First-principles data

r2SCANh gives ZnCdCu2F8 in Cccm, no. 66 (remark: doubtful: it includes the strain energy of another functional's geometry) an energy difference ΔE with respect to the I422 ordered configuration of -2.530 meV per atom.